(2×1) Si(100) with H on every dimer atom, one each, plus 5.1 adsorbed HF per nm², removal of one surface atom as SiF4(g), periodic surface cell, 1.18 nm² in area by HSE06//r2SCAN+rVV10 (remark: not checked against measurements; a rebuilt layer, which a real surface needn't reach; an upper bound) → removal energy (at the easiest site found, with any ligands taken from the surface) 2.31 eV
Pd2Al3 [P-3m1], free-standing 0.52 nm thick (0001) film, 5 atomic layers, both faces Al-terminated and cut 1.02 Å above the next Pd layer, 300 K, current along [1-100] by PBEsol + non-self-consistent spin-orbit coupling on rescaled r2SCAN geometries (remark: not checked against measurements) → ballistic conductance per width 4.67 G₀/nm, ballistic conductance per cross-sectional area 0.703 ×10¹⁵ S/m², ratio to the bulk's ballistic conductance per area 1.24, ratio to the bulk's conductivity (at the same constant relaxation time) 1.26